{"formula": "bare Cu(100)", "case": "ordered monolayer of the carboxylic acid C5H10O2 (R-COOH → RCOO* + ½ H2, R = butyl), 3.94 molecules per nm², 1 per cell", "xc": "optB88-vdW on rev-vdW-DF2 geometries", "remark": "not checked against measurements", "energy of reaction per attached molecule starting from the unfunctionalised substrate and the gas (negative if downhill) [eV]": -1.42}
{"formula": "clean (0001) facet of α-phase Al2O3", "case": "ordered monolayer of the alcohol C4H10O (R-OH → RO* + H*, R = butyl, H* on a surface anion), 3.41 molecules per square nanometre, with 2 in the computational cell", "xc": "BEEF-vdW on rev-vdW-DF2 geometries", "remark": "not checked against measurements; protons moved, so the layer isn't quite the equation's product; a surface atom has sunk, which raises the work function, and another form may be as low", "energy of reaction per attached molecule starting from the unfunctionalised substrate and the gas (negative if downhill) [eV]": -1.86}
{"formula": "adsorbate-free Mo(110) surface", "case": "ordered monolayer of the amine C6H7N (R-NH2 → RNH2*, R = phenyl), 4.09 molecules per square nanometre, with 2 in the computational cell", "xc": "optB88-vdW on rev-vdW-DF2 geometries", "remark": "not checked against measurements", "energy of reaction per attached molecule starting from the unfunctionalised substrate and the gas (negative if downhill) [eV]": -1.22}